InAs (F-43m) with Mg on 3.7% of the In sites (6.6×10²⁰ cm⁻³), periodic array of neutral dopants, at the undoped r2SCAN+rVV10 lattice, no spin-orbit coupling / LAK on r²SCAN geometries (remark: not checked against measurements) / valence-band shift ΔEv relative to the undoped crystal, aligned at the host cores 0.035 eV / unfolded spectral weight of the valence band maximum 99 % / projection of the VBM state onto Mg 0.3 % / shift of the conduction band minimum on doping, referenced to the host atomic cores 0.098 eV / Bloch character retained by the conduction band edge 97 % / percentage contribution of magnesium to the conduction band minimum (CBM) 0.3 %
Si₃Ge (space group P-4m2) with substitutional P occupying 0.694% of the Si sublattice (2.5×10²⁰ atoms/cm³), ordered alloy, periodic array of neutral dopants, site beside 4 Si, at the undoped r2SCAN lattice, site symmetry -42m, no spin-orbit coupling / r2SCAN (remark: not checked against measurements; another form is close in energy, and other methods may prefer it) / valence-band shift ΔEv relative to the undoped crystal, aligned at the host cores -0.014 eV / unfolded spectral weight of the valence band maximum 98 % / projection of the VBM state onto P 0.3 % / shift of the conduction band minimum on doping, referenced to the host atomic cores -0.016 eV / Bloch character retained by the conduction band edge 100 % / percentage contribution of phosphorus to the conduction band minimum (CBM) 0.4 %